orthorhombic Sn5InCa2 (space group Pbam, #55); DFT-r2SCAN; resistivity times mean free path along worst axis 15.3 ×10⁻¹⁶ Ω m²
monoclinic C7H15NO3 (space group P21, #4); DFT-HSE06; computed band gap 6.86 eV
tetragonal Pt9Pd2Nb (space group P4/mmm, #123); DFT-r2SCAN; plasma frequency 4.20 eV; rms Fermi velocity 3.03 ×10⁵ m/s; resistivity times mean free path 9.62 ×10⁻¹⁶ Ω m²; lowest plasma frequency 3.54 eV; highest plasma frequency 4.49 eV; resistivity times mean free path along best axis 8.74 ×10⁻¹⁶ Ω m²
tetragonal TiCs2I5 (space group I4mm, #107); r2SCAN+U+rVV10 shifted to the HSE06 gap; refractive index at long wavelengths 1.90; electronic permittivity 3.60; refractive index at 589 nm 1.98; birefringence at long wavelengths 0.003; birefringence at 589 nm 0.011; onset of direct absorption at 1 per μm 3.18 eV
monoclinic C8H8S4 (space group P21/c, #14); r2SCAN+rVV10; electron effective mass 2.90 m_e
monoclinic C14H13ClHgN4O3 (space group Cc, #9); r2SCAN+rVV10; electrons per atom (filled shells, Hg 5d) 9.8; band centre from the valence band top (filled shells, Hg 5d) -6.76 eV; electrons per atom (filled shells, C 2p) 2.8; band centre from the valence band top (filled shells, C 2p) -5.33 eV; electrons per atom (filled shells, O 2p) 4.4; band centre from the valence band top (filled shells, O 2p) -4.48 eV
orthorhombic Zn7Ir5Sr (space group Imm2, #44); DFT-r2SCAN; absorption of a small sphere in water (400 to 700 nm) 18 μm²/μm³; absorption of a small sphere in water (700 to 1350 nm) 5.1 μm²/μm³
hexagonal Zn3Pd2Zr (space group P6/mmm, #191); DFT-r2SCAN; electrons per atom (filled shells, Zr 4d) 3.1; band centre from the Fermi level (filled shells, Zr 4d) -1.93 eV; electrons per atom (filled shells, Pd 4d) 9.4; band centre from the Fermi level (filled shells, Pd 4d) -3.51 eV; electrons per atom (filled shells, Zn 3d) 10; band centre from the Fermi level (filled shells, Zn 3d) -7.45 eV
rhombohedral ZnAgPdCa (space group R3m, #160); DFT-r2SCAN; field gradient Vzz (Ca) -2.43 ×10²¹ V/m²; field gradient's asymmetry (Ca) 0.00; quadrupole coupling size (Ca) 2.40 MHz; highest NQR line (Ca) 0.514 MHz; field gradient Vzz (Pd) 7.03 ×10²¹ V/m²; field gradient's asymmetry (Pd) 0.00
orthorhombic VRbOF3 (space group Pbam, #55); r2SCAN+U; formation energy -3.00 eV/atom
TlFe2S2 (space group Cmcm); r2SCAN shifted to the HSE06 gap; computed onset above band gap 0.02 eV; onset of direct absorption at 10 per μm 1.49 eV; direct absorption at 589 nm 8.0 per μm; efficiency of an ideal solar cell 0.5 μm thick by direct absorption 32.3 %
monoclinic MoNbSr2O6 (space group P21/c, #14); r2SCAN+U; electron effective mass 0.81 m_e